Computed values

We ran DFT (r2SCAN) on a Zn atom (bonded to 3 O; to 4 O without the defect; 2.38 Å from the defect) at an O vacancy holding two H (charge +2; as one H on metal and a hydroxyl; the missing O was bonded to 1 In, 1 Ga and 2 Zn; nearest metals Ga at 1.8 Å, In at 2.1 Å, Zn at 2.4 Å, Zn at 2.5 Å and In at 3.5 Å) in non-crystalline InGaZnO4 formed by cooling at 270 kelvin per picosecond (remark: such values missed their lab check; a learned potential made the glass) and found that its quadrupole coupling C_Q of ⁶⁷Zn is 44.6 MHz and its field-gradient asymmetry η is 0.71.